DFT results

formula & case & theory & remark & ¹⁷O QCC (C_Q) [MHz] \\
\hline
InGaZnO4 in the amorphous phase & O atom (bonded to 2 In, 1 Ga and 1 Zn; 3.46 Å from the defect) at an O vacancy holding one H (charge +1; as H on metal; the missing O was bonded to 2 In, 1 Ga and 1 Zn; nearest metals Ga at 2.0 Å, In at 2.3 Å, Zn at 2.3 Å, In at 2.4 Å and Zn at 3.3 Å) & LAK on r2SCAN geometries & such values missed their lab check; a learned potential made the glass & 1.67 \\